Computed values

ZrWGeS6 (P3m1); TPSS; density of states within about 0.2 eV of the Fermi level 0.219 states/eV per atom
InBPSb (R3m); DFT-PBEsol; volume 20 Å³ per atom